indium gallium zinc oxide (InGaZnO₄) [P2/m], Au_Ga center, cations ordered, energetically most favourable configuration at each charge
functional: DFT (r2SCAN)
remark: the supercell may bias an open shell's anisotropy; not checked against measurements
strain derivative of the defect formation energy, dE_f/dε, for biaxial tension in the (001) plane, q = -1, EF at the VBM: -203 meV/%
formation energy strain slope, uniaxial tension ∥ [100], q = -1, EF − E_VBM = 0: -33 meV/%

amorphous SiO₂ film surface with an areal OH density of 4.1/nm², reaction O-H* + GeCl4 → O-GeCl3* + HCl, 1.45 nm² supercell
functional: rev-vdW-DF2//r2SCAN+rVV10
remark: not checked against measurements; one patch of a glass that a learned potential made; the slab has a lower form
energy of the adsorbed products relative to the separated reactants: -0.11 eV
overall reaction energy, separated reactants to separated products: 0.21 eV
reaction energy for desorption of the gaseous product: 0.32 eV